Computed values

Pt10Tl2AsP (Pmmm) (-2.4% uniaxial strain along [100]) was studied in PBEsol, where its density of states within about 0.4 eV of the Fermi level equals 0.257 states/eV per atom, its energy relative to the unstrained cell equals 3.948 meV/atom and its uniaxial stress, positive in tension equals -2.787 GPa.
Within PBEsol, intermetallic Ir₂AgCuAl₁₂ (P3m1, #156) (external pressure of 5 GPa) is found to have a density of states within about 0.4 eV of the Fermi level of 0.326 states/eV per atom.
Within r2SCAN, intermetallic TlCd (Pmma, #51) (at the lattice parameters of MgCd) is found to have a density of states within about 0.4 eV of the Fermi level of 0.328 states/eV per atom.
Within PBE, tin zinc sulfide (SnZnS₂) (P4mm, #99) (external pressure of 2 GPa) (remark: doubtful) is found to have a density of states within about 0.4 eV of the Fermi level of 0.192 states/eV per atom.